First-principles data

F-43m CdS(100) on F-43m GaAs(100), fit 2; r2SCAN+rVV10 with HSE06 band edges (remark: this method missed its lab check); CBO (CdS relative to GaAs): -0.39 eV
Al0.4375Ga0.5625As0.375P0.625/Zn0.9375Mg0.0625S0.125Se0.875 on Al0.75Ga0.25As(110); HSE06+SOC; VBO (Al0.4375Ga0.5625As0.375P0.625 relative to Zn0.9375Mg0.0625S0.125Se0.875): 0.691 eV; calculated energy gap of Al0.4375Ga0.5625As0.375P0.625: 1.934 eV; calculated energy gap of Zn0.9375Mg0.0625S0.125Se0.875: 2.396 eV
In0.3125Ga0.6875As0.8125Sb0.1875/AlAs0.5625Sb0.4375 on InP(001); HSE06+SOC; CBO (AlAs0.5625Sb0.4375 relative to In0.3125Ga0.6875As0.8125Sb0.1875): 0.731 eV; VBO (In0.3125Ga0.6875As0.8125Sb0.1875 relative to AlAs0.5625Sb0.4375): 0.308 eV; calculated energy gap of In0.3125Ga0.6875As0.8125Sb0.1875: 0.513 eV; calculated energy gap of AlAs0.5625Sb0.4375: 1.553 eV
HfB12(100)/ZnO(10-10); r2SCAN+rVV10 (remark: this method failed a lab check: work of separation); ideal work of separation: 2.45 J/m²